DFT results

## clean rhodium (111) surface, H2 adsorbed, 0.99 nm² cell
r2SCAN+rVV10 results
remark: r2SCAN+rVV10's magnetism here may be an artefact; the adsorbed molecule has a nearly broken bond
nearest-neighbour distance from the molecule's H to surface Rh: 1.63 Å
adsorption-induced strain of the molecule's most stretched H–H bond: 31 %
sum of the Bader net atomic charges over the adsorbed molecule: 0.01 e